Simulation summary

Calculations on the (100) surface of Li2AuNiO4 [I-4m2] (10.8 Å film) with r2SCAN (remark: doubtful: it includes the strain energy of another functional's geometry) yield a surface energy of 0.39 J/m2.
Calculations on neutral V(Al) in Al₂NiO₄ [Fddd] (calculated in a cell of 28 atoms) with HSE06 yield a net spin moment of the cell of 11 μB and a largest spin moment on one atom of 2.002 μB.
Calculations on Hf(Zr) in Al₃Zr [C2/m] (1 out of 8) with r2SCAN yield a density of states within about 0.4 eV of the Fermi level of 0.244 states/eV per atom.
With PET-OMAD-S (machine-learned potential), we obtain for a sheet of MgCd3I8 an energy of formation of -0.84 eV/atom.